Compound, Case, Functional, Remark, "Core-level Al 2p binding energy (from the Fermi level, calibrated to one measured line) [eV]"
amorphous Al2O3 between W(110) electrodes with 6.2 more O per nm², Al atom (bonded to 4 O at 1.69 to 1.81 Å; 5.4 Å into the amorphous Al2O3 from the electrode's outer plane) in a stack, r2SCAN ΔSCF, "atoms' shifts narrowly missed their lab check; one small model of the interface; the stack has a lower, rebuilt form; the oxide's binding energies are probably too high", 74.99